[transition-state theory on HSE06-D3(BJ)//r2SCAN+rVV10] α-cristobalite SiO2(101) surface with a single-silanol density of 4.9 nm⁻², reaction O-H* + MoO2Cl2 → O-MoO2Cl* + HCl at a full inhibitor layer of (dimethylamino)trimethylsilane (bound by SiMe3(NMe2) + H* → SiC3H9* + C2H7N; 2.5 per nm²), 1.63 nm² surface unit cell, gas-phase pressure of 10 Pa (remark: not checked against measurements; with estimated vibrations): Arrhenius activation energy of the reaction from the adsorbed state (400 °C) = 0.92 eV, log10 of the rate constant of the reaction from the adsorbed state in s⁻¹ (400 °C) = 3.7, log10 of the reverse rate constant in s⁻¹ (400 °C) = 8.8, log10 of the reaction probability per collision (400 °C) = -9.8